RPBE gives a (111)-oriented surface of VNi$_{12}$CuZn$_{2}$ intermetallic (I4/mmm) an E$_{ads}$ of NH (RPBE) of -0.61 eV, an E$_{ads}$ of NH$_{2}$ (RPBE) of -0.52 eV and an E$_{ads}$(NH) − E$_{ads}$(NH$_{2}$) (RPBE) of -0.09 eV.
RPBE gives a (10$\bar{1}$2)-oriented surface of protactinium zirconium nitride Pa$_{2}$ZrN$_{3}$ (P$\bar{3}$m1) an E$_{ads}$ of NH (RPBE) of -0.46 eV, an E$_{ads}$ of NH$_{2}$ (RPBE) of -0.98 eV and an E$_{ads}$(NH) − E$_{ads}$(NH$_{2}$) (RPBE) of 0.52 eV.